Calculated properties

Formula & Space group & System & Theory & Remark & Electron spin dipole-dipole part of the fine-structure parameter D [MHz] & Magnitude of the spin-spin contribution to the fine-structure parameter E [MHz] \\
\hline
C & No. 227 & F at a substitutional site (F$_{\mathrm{C}}$), defect charge 0, electron spin 3/2, point symmetry close to C_3v & r²SCAN on HSE06 geometries & such values missed their lab check; a state with opposed spins is lower; not HSE06's ground state; not corrected for spin contamination & 2366 & 0.00 \\
4H-SiC & P63mc & F on C's site next to a vacancy of Si, 4H polytype, charge +1, spin 1, on the hexagonal site of Si and the quasi-cubic site of C, about Cs symmetry & r²SCAN on HSE06 geometries & such values missed their lab check; not corrected for spin contamination; values under 150 MHz may be the supercell's & 2024 & 34 \\
Si & - & lattice vacancy neighboring Ga at a substitutional site (Va$_{\mathrm{Si}}$–Ga$_{\mathrm{Si}}$), charge state -1, S = 1, approximately C_3v symmetry & HSE06 & such values missed their lab check; not corrected for spin contamination & 787 & 0.00 \\